Computed values

hydroxylated monoclinic HfO₂ (1̄11) facet with 2.3 terminal OH and 2.3 μ-OH groups per nm², surface Hf atom (bonded to 6 O, and to N of the adsorbate; 1.5 Å below the adsorbate-free surface's top heavy atom; one of 2 alike) beside intact adsorbed Sn(NMe2)4, 0.76 nm⁻² coverage by PBEsol ΔSCF on r2SCAN+rVV10 geometries (remark: its lab check passed, but had no case like this; at best metastable, as a reacted form is lower; less sure for a transition metal in a compound) => core-level Hf 4f7/2 binding-energy shift (relative to the substrate's own line) -0.04 eV